Crystal; Symmetry; Theory; Volume [Å³/atom]
C14 HfAl2; P63/mmc; DFT (PBE); 17.4